We ran DFT (LDA) on YRhGe in Pnma (remark: doubtful: it includes the strain energy of another functional's geometry) and found that its formation energy is -1.03 eV/atom.

We ran DFT-r2SCAN on a substitutional Au impurity at the Ni site in La4Pt3Ni in Pmm2 (substitution level 1/4) and found that its substitution energy is -1.28 eV.

When Sc2SiS in R-3m is calculated with PET-OMat-S (machine-learned potential), the shear modulus (Hill average) is 40.21 GPa, the Young's modulus (Hill average) is 103.2 GPa, the elastic constant C11 is 114.8 GPa, the elastic constant C12 is 53.82 GPa, the elastic constant C13 is 60.67 GPa and the elastic constant C33 is 138.5 GPa.

We ran PBEsol+U on Bi substituting for Se in BeZnSeTe in R3m (1 in 7) and found that its net spin moment of the cell is 0.992 μB and its largest spin moment on one atom is 0.228 μB.

We ran DFT-HSE06 on the (100) surface of AlSiP3 in Pnma (8.8 Å film) (remark: doubtful: the cells may differ in a second way, such as a distortion that only some of them made, so their differences needn't come from the stated change) and found that its ionization potential is 5.23 eV.

We ran r²SCAN+SOC on a substitutional Zr impurity at the Y site in Y2PtCu4Ga3 in P-4m2 (substitution level 1/8) and found that its density of states within about 0.4 eV of the Fermi level is 0.507 states/eV per atom.

When Be3ZnTe4 in P-43m is calculated with optPBE-vdW, the bulk modulus is 52 GPa.

When a substitutional Mg impurity at the Zn site in CdHg2ZnTe4 in P-42m (substitution level 1/4) is calculated with DFT (LDA) (remark: doubtful: it includes the strain energy of another functional's geometry), the substitution energy is -1.13 eV.

When a neutral Co antisite on the Ni site in Zr4CoNi in I422 (supercell of 24 atoms) is calculated with DFT-HSE06, the density of states within about 0.4 eV of the Fermi level is 0.869 states/eV per atom.

We ran DFT-PBEsol on Ni5Al3 in Cmmm and found that its density is 6.870 g/cm³, its mean distance to the nearest neighbour is 2.427 Å, its lattice constant a is 6.571 Å, its lattice constant b is 7.394 Å, its lattice constant c is 3.726 Å and its mean distance from Ni to its 8 nearest neighbours is 2.483 Å. Experimentally, it has a density of 6.7 g/cm³.

We ran vdW-DF3-opt2 on ZrPt2Se4Te2 in P3m1 and found that its density of states within about 0.4 eV of the Fermi level is 0.280 states/eV per atom.

When a substitutional In impurity at the Al site in Sc3CoAl3Sn2 in P31m (substitution level 1/9) is calculated with rev-vdW-DF2 (remark: doubtful: it includes the strain energy of another functional's geometry), the substitution energy is 0.67 eV.

When the InAl2As3 (100) surface in Pmn2_1 (t_film = 8.2 Å) is calculated with rev-vdW-DF2 (remark: doubtful: it includes the strain energy of another functional's geometry), the surface energy is 0.75 J/m2.

We ran DFT-r2SCAN on a substitutional Al impurity at the Ga site in NbZn2Ga in P4/mmm (substitution level 1/8) and found that its lattice constant a is 3.875 Å, its lattice constant c is 3.992 Å, its mean distance from the doped site to its 12 nearest neighbours is 2.761 Å and its change in volume per atom is 0.062 %.

When Na3Ca3InP4 in P6_3mc is calculated with TPSS, the calculated widest gap near the Fermi level is 1.099 eV and the calculated gap between filled and empty levels is 1.099 eV.

When NaPdTl2F6 in I4/mmm is calculated with PET-MAD-S 1.6 (machine-learned potential), the lowest optical phonon at the zone centre (negative if imaginary) is 30.63 cm⁻¹.